two-atom system of uncharged C and Pt in free space, collision treated classically, repulsive wall only, lowest state found, as a function of relative translational energy
functional: scalar-relativistic ωB97M-V
remark: not checked against measurements
momentum-transfer cross section (at 100 eV): 2.57 Å²
momentum-transfer cross section (at 300 eV): 1.62 Å²
momentum-transfer cross section (at 1000 eV): 0.825 Å²
momentum-transfer cross section (at 3000 eV): 0.386 Å²

two-atom system of uncharged Si and Pd in free space, collision treated classically, repulsive wall only, lowest state found, as a function of relative translational energy
functional: scalar-relativistic MP2
remark: not checked against measurements; less sure, as one determinant describes the pair poorly
momentum-transfer cross section (at 300 eV): 2.27 Å²
momentum-transfer cross section (at 1000 eV): 1.15 Å²
momentum-transfer cross section (at 3000 eV): 0.553 Å²